r²SCAN predicts that orthorhombic Th3LaN4 [Cmmm] has a ΔE_f of -1.7 eV per atom.

r²SCAN gives orthorhombic Ca2GeO4 [Imma] a ΔE_f of -2.7 eV per atom.

r2SCAN+rVV10 gives orthorhombic SnAlAgS4 [Imma] a ΔE_f of -0.7 eV per atom.

r2SCAN+rVV10 predicts that orthorhombic Cu2BaTe2 [Pnma] has a ΔE_f of -0.9 eV per atom.

r²SCAN predicts that tetragonal Ga5Mn2Ti [I4/mmm] has a ΔE_f of -0.3 eV per atom.

r²SCAN gives monoclinic LaSe2 [P21/c] a ΔE_f of -2.0 eV per atom.

r²SCAN predicts that orthorhombic NbTlTeO6 [Ima2] has a ΔE_f of -1.8 eV per atom.

r²SCAN predicts that monoclinic NaZnSO4F [C2/c] has a ΔE_f of -2.0 eV per atom.

r²SCAN gives Pb4RhSb3O13 [R3m] a ΔE_f of -1.4 eV per atom.

r²SCAN predicts that rhombohedral GaCdSbS [R3m] has a ΔE_f of -0.5 eV per atom.

r2SCAN+rVV10 gives Ba3AsP2 [P-62m] a ΔE_f of -1.2 eV per atom.

r²SCAN predicts that tetragonal TaZrN [P4/nmm] has a ΔE_f of -1.3 eV per atom.